First-principles data

one iridium atom on an unsupported 1H-MoSe2 monolayer with two neighbouring columns of selenium removed by RPBE on r²SCAN+rVV10 geometries (remark: not checked against measurements; leaving the opening costs more) => permeation barrier across the sheet, referenced to the landing site 0.56 eV
gaseous W(NtBu), name: (tert-butylimido)tungsten by ωB97M-V//ωB97X-D3(BJ) (remark: not checked against measurements) => vertical ionization energy 6.76 eV, adiabatic ionisation potential (AIP) 6.73 eV, vertical electron affinity EA_v 0.42 eV, adiabatic electron affinity (AEA) 0.58 eV, anion vertical detachment energy 0.86 eV
4H-silicon carbide, Hg_{Si}, on the hexagonal site of Si, net spin 3 μB at charge +1 and 2 μB at charge 0 by HISS (remark: such barriers missed their lab check, and real ones can be far lower) => classical activation energy for hole capture at charge 0, from the CC diagram 0.24 eV, Marcus-theory energy barrier to hole capture, initial charge 0 0.19 eV
amorphous In-Ga oxide (In:Ga = 3:1), O atom (neighbours In at 2.06 Å (which has 6 O), In at 2.07 Å (6 O), In at 2.14 Å (4 O); 3.14 Å from the defect) at an O vacancy holding one H (charge 0; as H on metal; the missing O was bonded to 2 In and 1 Ga; nearest metals In at 2.0 Å, In at 2.1 Å, In at 3.4 Å, In at 3.5 Å and In at 3.7 Å) by r2SCAN (remark: a learned potential made the glass; this form is never the stable one in HSE06) => s contribution to the local spin moment in the PAW sphere 0.007 electrons, p-projected spin density integrated over the atomic PAW sphere 0.080 electrons
gaseous AlMe(NMe2)⁺, cation of: (dimethylamido)(methyl)aluminium by ωB97M-V//ωB97X-D3(BJ) => multiplicity of the most stable spin state 1
reaction TaNI* → TaN* + I* on N-terminated ε-TaN(10-11) by optB88-vdW//rev-vdW-DF2 (remark: this method puts whole depositions too far uphill) => reaction energy for separately adsorbed reactants and products -0.14 eV
reaction Mo(PhEt)2(g) + 1/4 (CH3)3CNH2(g) → Mo(s) + 11/2 CH3CCH(g) + 1/4 CH3CN(g), PhEt: ethylbenzene by optB88-vdW//rev-vdW-DF2 (remark: this method missed its lab check, putting depositions too far uphill) => E_elec(products) − E_elec(reactants) 10.14 eV, Gibbs reaction energy at 200 °C, all gases at 1 bar each 5.41 eV, Gibbs reaction energy at 300 °C, all gases at 1 bar each 4.53 eV, Gibbs reaction energy at 400 °C, all gases at 1 bar each 3.66 eV
amorphous form of InGaZnO4, O atom (bonded to 1 In and 2 Ga; 3.76 Å from the defect) at an O vacancy (charge +2; the missing O was bonded to 2 In and 2 Zn; nearest metals Zn at 2.0 Å, In at 2.2 Å, In at 2.5 Å, Zn at 2.6 Å and Ga at 3.1 Å) by r2SCAN (remark: such values missed their lab check; a learned potential made the glass; includes a lasting rearrangement of the glass) => NQCC C_Q for ¹⁷O 5.00 MHz, electric field gradient asymmetry parameter 0.76
the reaction SiHF3* → SiF3* + H* on Si-terminated Mo5Si3(110) by rev-vdW-DF2 (remark: this method missed its lab check; the saddle is mainly another motion than the bond's breaking) => forward activation barrier from the adsorbed reactant 0.17 eV, TS energy vs. gas-phase reactant -0.06 eV
the reaction AlH3Cl* → AlH2Cl* + H* on Al/Ir-terminated IrAl(110) by r²SCAN+rVV10//rev-vdW-DF2 (remark: the same calculation in rev-vdW-DF2 missed its lab check; a bond is so stretched that an adsorbate may be little more than its pieces; the barrier may be too low, as DFT didn't follow the whole path) => forward activation barrier from the adsorbed reactant 0.18 eV
3R-molybdenum disulfide, Si_{S}, on the 3a site with 3 Mo neighbours at a mean 2.40 Å, with the pure elements as reservoirs by r²SCAN+rVV10 with HSE06 band edges (remark: a lower state may be missing; not checked against measurements) => formation energy for EF in the middle of the band gap 3.09 eV, equilibrium charge state for a mid-gap Fermi level -1 e
initially bare α-Al2O3(0001) with 7.3 × 10¹⁴ O atoms/cm² each replaced by 2 F, removal of one surface atom as AlF3(g), 1.37 nm² cell by RPBE//r²SCAN+rVV10 (remark: not checked against measurements; a rebuilt layer, which a real surface needn't reach; an upper bound) => lowest removal energy found among the sites, with any ligands supplied by the surface 2.11 eV
hexagonal ruthenium in #194, freestanding nanowire (growth direction [0001], diameter 0.8 nm), 16 atoms per repeat by r2SCAN (remark: magnetic here, unlike the bulk, perhaps spuriously) => average change in bond distances from the unrelaxed bulk cut to the optimized geometry -2.1 %, greatest width of the nanowire between atomic centres 7.6 Å
Ti(NH2) adsorbate on the N/Ti-terminated TiN(100) facet by rev-vdW-DF2 (remark: this method missed its lab check) => formation energy with Ti(s), NH3(g) and H2(g) as reference states 0.42 eV
amorphous Ga-Zn-O with Ga:Zn = 5:1, Zn atom (neighbours O at 1.90, 1.93, 2.00 and 2.09 Å; nearest metal Ga at 2.85 Å; 5.06 Å from the defect) at an O vacancy (charge +1; the missing O was bonded to 2 Ga and 1 Zn; nearest metals Ga at 1.7 Å, Ga at 2.5 Å, Zn at 2.8 Å, Ga at 3.4 Å and Ga at 3.6 Å) by LAK on r²SCAN geometries (remark: not checked against measurements; a learned potential made the glass; it may ionize in a larger cell; the isotropic part lacks core polarization; this form is never the stable one in HSE06) => isotropic HFCC of ⁶⁷Zn 21.9 MHz, ⁶⁷Zn HFC tensor principal value of least magnitude 21.2 MHz, intermediate-magnitude principal value of the ⁶⁷Zn hyperfine tensor 21.6 MHz, ⁶⁷Zn hyperfine principal value (largest in magnitude) 22.8 MHz
antipolar Pbca-HfO2 with 18.8% of the host cations replaced by dysprosium and 4.69% of the oxygen sites left vacant to compensate, stress-free, one quasi-random Hf26Dy6O61 cell by r²SCAN+rVV10 (remark: not checked against measurements; the polar phase is strongly distorted; a more distorted form of the stress-free antipolar phase is lower) => total energy difference with respect to the polar Pca2_1 polymorph 2.8 meV per formula unit
orthorhombic ScPdGa in #62, r2SCAN structure, axes b < a < c by r²SCAN + Boltzmann transport with a constant mean free path (remark: this method missed its lab check; the bands' parts of the mean Hall coefficient nearly cancel, so unequal scattering could change even its sign; so anisotropic that a polycrystal's value can lie far from the mean) => single-band carrier concentration at 295 K from the absolute value of the mean RH 6.97 ×10²² cm⁻³, μ_Hall/ℓ (T = 295 K, MFP ℓ in nm) 0.679 cm² V⁻¹ s⁻¹
a-InGaZnO (In:Ga:Zn = 3:1:1), O atom (bonded to 3 In; 3.23 Å from the defect) at an O vacancy holding one H (charge -1; as H on metal; the missing O was bonded to 3 In and 1 Ga; nearest metals Ga at 1.7 Å, In at 2.4 Å, In at 2.6 Å, In at 2.9 Å and In at 3.4 Å) by LAK on r²SCAN geometries (remark: such values missed their lab check; a learned potential made the glass; it may ionize in a larger cell; metals trap two of the electrons, and in HSE06 such forms are almost never as stable as charge +1; includes a lasting rearrangement of the glass) => NQCC C_Q for ¹⁷O 4.46 MHz
Ta(NMe2)5 adsorbed on α-cristobalite SiO2(101) with 4.9 Si-CH3 per nm², coverage 0.61 per nm², intact by rev-vdW-DF2//r²SCAN+rVV10 (remark: not checked against measurements) => ΔE_ads (negative means binding) -0.54 eV
gas-phase dissociative ionization e⁻ + ZrCpBr2 → ZrCpBr + Br⁺ + 2 e⁻ by r²SCAN-D4//ωB97X-D3(BJ) (remark: not checked against measurements) => thermodynamic threshold energy at 0 K 16.28 eV
gas-phase dissociative ionization e⁻ + GeH3(vinyl) → GeH3⁺ + C2H3 + 2 e⁻ by B2GP-PLYP-D3(BJ)//ωB97X-D3(BJ) (remark: not checked against measurements) => thermodynamic threshold energy at 0 K 11.57 eV
Mo(110)–monoclinic HfO2(010)–Mo(110) junction with O added at an areal density of 5.6 nm⁻², Hf atom (bonded to 6 O at 2.04 to 2.31 Å; 2.7 Å into the monoclinic HfO2(010) from the electrode's outer plane) in a stack by PBEsol ΔSCF on r²SCAN geometries (remark: atoms' shifts narrowly missed their lab check; one small model of the interface; a final state screened by an electron from the metal, up to 1 eV under the poorly screened one; the shift's zero is unsure by a few tenths of an eV; the frozen core made Hf's shifts 21% too large in test molecules) => ΔBE(Hf 4f) vs. the mean in monoclinic HfO2(010) at 3–5.5 Å from the metal -0.61 eV, initial-state component of the Hf 4f binding-energy shift, referenced to the average peak position in m-HfO2(010) between 3 and 5.5 Å from the metal -0.08 eV, Hf 4f final-state shift in BE vs. the average 3–5.5 Å from the metal in m-HfO2(010) -0.53 eV
gas-phase reaction Al(CH3CH(CH2)CH3)2(hfac) → Al(CH3CH(CH2)CH3)(CH3CHCH2)(hfac) + CH3, hfac: hexafluoroacetylacetonate by r²SCAN+rVV10//PBE0-D3(BJ) (remark: not checked against measurements) => ΔH_298K of reaction 237.7 kJ/mol
gas-phase dissociative electron attachment e⁻ + Si(O)HMe → Si(O)Me + H⁻ by CCSD(T)//ωB97X-D3(BJ) (remark: not checked against measurements) => thermodynamic threshold energy at 0 K 2.87 eV
cubic nickel monoaluminide in #221, in tension along [211], other stresses relaxed by r2SCAN => bond length d of the most stretched Ni–Ni pair at a tensile strain of 21.3% 3.581 Å, bond length d of the most stretched Ni–Ni pair at a tensile strain of 21.9% 3.597 Å, bond length d of the most stretched Ni–Ni pair at a tensile strain of 22.5% 3.610 Å, bond length d of the most stretched Ni–Ni pair at a tensile strain of 23.8% 3.636 Å, bond length d of the most stretched Ni–Ni pair at a tensile strain of 25% 3.661 Å
amorphous TiO2, reaction Ti-O + HF → Ti-F + H-O of one molecule with one Ti-O bond, at one 1.79 Å bond picked for a low product, with the attacked Ti bonded to 5 O, and the leaving O to 2 Ti at an angle of 138° to the bond by rev-vdW-DF2 on r²SCAN+rVV10 geometries (remark: the same calculation in r2SCAN+rVV10 missed its lab check on reaction energies; a learned potential made the glass; other bonds change too; the search is unsure in glasses with a metal; the attacked bond doesn't fully break) => reaction energy relative to the gas-phase molecule and the pristine glass (negative = exothermic) -1.10 eV
a-InGaZnO (In:Ga:Zn = 1:3:2), O atom (bonded to 1 In and 2 Ga; 3.21 Å from the defect) at interstitial H (charge -1; as a hydroxyl; nearest metals Zn at 2.4 Å, Zn at 2.5 Å, Ga at 2.5 Å, Zn at 2.8 Å and In at 3.1 Å) by r2SCAN (remark: such values missed their lab check; a learned potential made the glass; metals trap two of the electrons, and in HSE06 such forms are almost never as stable as charge +1; includes a lasting rearrangement of the glass) => NQCC C_Q for ¹⁷O 3.42 MHz, electric field gradient asymmetry parameter 0.39
Si(110) with adsorbed H covering the rest of the surface, band of the antisymmetric deformation of SiH3 bonded to Si (2 modes per cell) at the reacting site before the step Si2H5* → SiH* + SiH4(g) (at two bonded surface atoms (Si-Si2H5 and Si-H)), 1.3 nm² cell by r²SCAN+rVV10 => ω_harm (intensity-weighted mean) 943 cm-1, harmonic frequency with H replaced by D 676 cm-1
F⁻ attack on a SiH2(OH)-GeH3 cluster representing SiGe with Si–Ge bond rupture in aqueous medium, 3 further explicit waters, etchant at 1 mol/L, associative path by r²SCAN-D4/SMD//B3LYP-D4 (remark: this method missed its lab check) => Gibbs free energy of the reactant complex relative to the separated reactants at 25 °C 16.2 kJ/mol, Gibbs free energy of the first intermediate (adduct) relative to the separated reactants at 25 °C 29.7 kJ/mol, G_rel(TS2) at 25 °C (Si–Ge bond rupture, isolated reactants = 0) 30.6 kJ/mol, second-intermediate free energy referenced to the free reactants (bond broken, entering group bonded to the centre, 25 °C) 18.5 kJ/mol, relative Gibbs energy of the third transition state (hydrogen transfer, 25 °C, separated reactants = 0) 12.3 kJ/mol, Gibbs free energy of the product complex relative to the separated reactants at 25 °C -53.8 kJ/mol
interstitial N in a stack of orthorhombic Hf0.5Zr0.5O2 between TiN(111) electrodes with 5.6 more O per nm², 1.5 Å from the electrode's outer plane at interface 1, 6.3×10¹³ per cm² by LAK (remark: one site in one model; the defect moves or rebonds away from this site; the oxide holds a little charge at the Fermi level; only its sign was checked against measurements) => electron barrier shift (positive for an increase in effective work function) 0.09 eV
a-InGaZnO (In:Ga:Zn = 2:1:1), O atom (bonded to 1 In and 2 Ga; 3.60 Å from the defect) at interstitial H (charge +1; as a hydroxyl; nearest metals Ga at 2.5 Å, In at 2.6 Å, In at 2.6 Å, Zn at 2.8 Å and In at 2.9 Å) by HSE06 on r²SCAN geometries (remark: such values missed their lab check; a learned potential made the glass) => NQCC C_Q for ¹⁷O 5.16 MHz
Pt3Bi2Se2 in I213, r2SCAN structure by r²SCAN+SOC => specific Sharvin conductance, (001) plane 0.197 ×10¹⁵ S/m², specific Sharvin conductance, (110) plane 0.193 ×10¹⁵ S/m², specific Sharvin conductance, (111) plane 0.194 ×10¹⁵ S/m²